Compound, Space group, Theory, Remark, Result
BiAs7O12, P1, PBEsol+D3, -, computed smallest direct gap 2.355 eV
Zn5CdS2Se4, P1, PET-MAD-S 1.6 (machine-learned potential), without LO-TO splitting, maximum zone-center phonon frequency (no LO-TO splitting) 307 cm⁻¹
ordered Hf0.25Zr0.75Si2, P-1, DFT-r2SCAN, -, average volume per atom 16.6 Å³/atom
Au4CdHgBr8, Amm2, DFT-PBEsol, doubtful: it relaxed to a cell whose proportions differ from the given one's by over 8%; without LO-TO splitting, maximum zone-center phonon frequency (no LO-TO splitting) 259 cm⁻¹